Calculated properties

## wurtzite AlN (space group P63mc), vacancy of Al next to interstitial H, charge -2, Cs symmetry
PBEsol at r2SCAN's lattice results
bond length r(H–N) in the defect centre: 1.051 Å
d(H···N) from the defect H to the closest acceptor it faces: 2.482 Å